1. TlBiSe2 (R-3m), +2.4% biaxial strain in the (0001) plane, other dimensions held: DFT (PBEsol) E_strained − E_unstrained 9.839 meV per atom, mean in-plane stress σ_∥ (positive = tensile) 2.205 GPa
2. RbNaH2O2 (Pm), -2% uniaxial strain along [001]: DFT (PBE) E_strained − E_unstrained 0.563 meV per atom, stress along the uniaxial loading direction (positive for tension) -0.475 GPa
3. α-BeCl2 (Ibam), +3.6% biaxial strain in the (001) plane: PET-OMat-S+D3(BJ) (machine-learned potential) E_strained − E_unstrained 2.922 meV per atom, mean in-plane stress σ_∥ (positive = tensile) 0.525 GPa
4. beta-Si3N4, -2.4% biaxial strain in the (0001) plane: MACE-MPA-0+D3(BJ) (machine-learned potential) E_strained − E_unstrained 20.66 meV per atom, mean in-plane stress σ_∥ (positive = tensile) -13.34 GPa
5. Sn4SeTe3 (P4/mmm), -4.5% biaxial strain in the (001) plane, other dimensions held: PET-OMat-S (machine-learned potential) E_strained − E_unstrained 52.43 meV per atom, mean in-plane stress σ_∥ (positive = tensile) -6.818 GPa
6. CaF2 (Fm-3m), +4.5% shear strain between [001] and [110]: revPBE E_strained − E_unstrained 2.214 meV per atom, shear stress τ 1.078 GPa
7. Se3Cl2 (P2_1/c), -1.2% uniaxial strain along [100]: DFT-LDA E_strained − E_unstrained 0.423 meV per atom, stress along the uniaxial loading direction (positive for tension) -0.383 GPa
8. Hf2AgCd (P4mm), +3% biaxial strain in the (001) plane: PET-OMAD-S (machine-learned potential) E_strained − E_unstrained 8.271 meV per atom, mean in-plane stress σ_∥ (positive = tensile) 1.915 GPa
9. WMoS2Se2 (P-6m2), +2% uniaxial strain along [1-100]: DFT-LDA E_strained − E_unstrained 4.674 meV per atom, stress along the uniaxial loading direction (positive for tension) 4.035 GPa
10. SiGe (P3m1), -0.75% uniaxial strain along [0001]: Tersoff (force field) E_strained − E_unstrained 0.596 meV per atom, stress along the uniaxial loading direction (positive for tension) -1.213 GPa
11. TaCd3 (Pm-3m), +1% biaxial strain in the (001) plane, other dimensions held: PET-OMat-S (machine-learned potential) E_strained − E_unstrained 2.667 meV per atom, mean in-plane stress σ_∥ (positive = tensile) 2.054 GPa
12. zincochromite (ZnCr2O4), -1.2% biaxial strain in the (001) plane: r2SCANh (remark: not the ground state; doubtful: it includes the strain energy of another functional's geometry) E_strained − E_unstrained 3.477 meV per atom
13. ε-InSe, +1% biaxial strain in the (0001) plane: PBE+D3(BJ) E_strained − E_unstrained 1.069 meV per atom, mean in-plane stress σ_∥ (positive = tensile) 0.741 GPa
14. Ag3AuI4 (P3m1), -1.5% biaxial strain in the (0001) plane: PET-OMAD-S+D3(BJ) (machine-learned potential) E_strained − E_unstrained 2.563 meV per atom, mean in-plane stress σ_∥ (positive = tensile) -0.993 GPa
15. Cs2TiF6 (P-3m1), +1.5% biaxial strain in the (0001) plane: DFT (PBEsol) E_strained − E_unstrained 1.250 meV per atom, mean in-plane stress σ_∥ (positive = tensile) 0.737 GPa
16. Li2PNO2 (Cmc2_1), +1% biaxial strain in the (010) plane: SevenNet-0 (machine-learned potential) E_strained − E_unstrained 1.082 meV per atom, mean in-plane stress σ_∥ (positive = tensile) 1.736 GPa
17. In8Te2Se3S3 (P3m1), -1.6% uniaxial strain along [1-100]: PET-MAD-S 1.6+D3(BJ) (machine-learned potential) E_strained − E_unstrained 1.350 meV per atom, stress along the uniaxial loading direction (positive for tension) -0.910 GPa
18. SnSi3 (P-4m2), -1.5% biaxial strain in the (001) plane: PET-OMat-S (machine-learned potential) E_strained − E_unstrained 3.763 meV per atom, mean in-plane stress σ_∥ (positive = tensile) -1.752 GPa
19. ReO3-type WO3, -1% biaxial strain in the (001) plane: DFT (PBEsol) E_strained − E_unstrained 6.311 meV per atom, mean in-plane stress σ_∥ (positive = tensile) -7.248 GPa
20. Ga3AlO6 (Cm), +2.25% shear strain between [100] and [010]: GFN1-xTB (tight binding) E_strained − E_unstrained 1.353 meV per atom, shear stress τ 1.748 GPa
21. InGaCl2Br2 (C2/m), +1% biaxial strain in the (100) plane: rev-vdW-DF2 E_strained − E_unstrained 0.725 meV per atom, mean in-plane stress σ_∥ (positive = tensile) 0.516 GPa
22. ZnO, +5.4% shear strain between [0001] and [11-20]: DFT (PBE) E_strained − E_unstrained 4.165 meV per atom, shear stress τ 1.984 GPa
23. WS3 (Pm-3m), +4.5% biaxial strain in the (001) plane, other dimensions held: r2SCAN meta-GGA E_strained − E_unstrained 70.97 meV per atom, mean in-plane stress σ_∥ (positive = tensile) 8.920 GPa
24. CoCu (P-6m2), +0.8% uniaxial strain along [11-20]: PET-OMat-S (machine-learned potential) E_strained − E_unstrained 0.394 meV per atom, stress along the uniaxial loading direction (positive for tension) 1.410 GPa